First-principles data

We ran GGA-PBE on wurtzite CdTe ((0001) biaxial strain, ε = +2%) and found that its effective mass of electrons is 0.05 m_e. Experimentally, unstrained CdTe (zincblende, F-43m) has an electron mass of 0.11 m_e (300 K).